BaAuAgSn$_2$ in F222; DFT-HSE06; density of states within about 0.4 eV of the Fermi level 0.335 states/eV per atom; highest zone-centre vibration of the computed cell 160.6 cm⁻¹